DFT results

Sn(NMe2)4 adsorbed on bare NiAl(110), intact molecule, surface coverage 1.08 nm^-2 by rev-vdW-DF2 (remark: partly dissociated, with a bond stretched by over 18%) -> shortest bond from adsorbate Sn to surface Ni 2.51 Å